freestanding HfO2 membrane with (001) faces and 6 cation layers, derived from the antipolar orthorhombic Pbca polymorph, orientation indexed to a 10.0 × 5.2 × 5.0 Å cell, clean slab, 1 substitutional La at Hf sites with 1 interstitial H in each 52 Å² lateral cell, dopants in cation layer 1 from the surface; LDA on r2SCAN+rVV10 geometries (remark: not checked against measurements); solution energy (taking up hexagonal La2O3 and H2O and giving off monoclinic HfO2): -2.381 eV per La; change on doping in the vacuum-level step (face near the dopants minus far face): -1.32 eV
Cl-covered Rh(111) at a coverage of 16.1 Cl atoms/nm², starting from the clean surface, reaction HCl(g) → Cl(surface) + 1/2 H2(g), surface area of 0.75 nm² per cell; r2SCAN+rVV10 (remark: this method missed its lab check; a rebuilt layer, which a real surface needn't reach; r2SCAN+rVV10's magnetism here may be an artefact); mean reaction energy (from zero up to this coverage): -0.44 eV
the reaction Pt(CH3)2(CO)2* → Pt(CH2)(CH3)(CO)2* + H* on Si-terminated PtSi(011) (axes b < a < c) precovered with 3.8 CH3 per nm², 1.58 nm² cell; r2SCAN+rVV10//rev-vdW-DF2 (remark: the same calculation in rev-vdW-DF2 missed its lab check on clean surfaces' barriers); activation barrier from the adsorbed reactant: 1.35 eV; energy of the transition state relative to the gas-phase reactant: -0.19 eV; energy of the transition state less that on the clean surface, both relative to the gas: 0.85 eV
(2×2)-O_hcp/Ru(0001) at θ_O = 0.25, surface Ru atom (bonded to O and 9 Ru, and to Zn of the adsorbate; 1.1 Å below the adsorbate-free surface's top heavy atom; one of 2 alike) beside reacted ZnEt2 (split into C2H5Zn (on Ru) and C2H5 (on Ru)), coverage 0.57 × 10¹⁴ cm⁻²; RPBE ΔSCF on r2SCAN+rVV10 geometries (remark: its lab check passed, but had no case like this; other products may be lower); core-level Ru 3d5/2 binding energy (from the Fermi level, calibrated to one measured line): 280.00 eV; core-level Ru 3d5/2 binding-energy shift (relative to the substrate's own line): 0.00 eV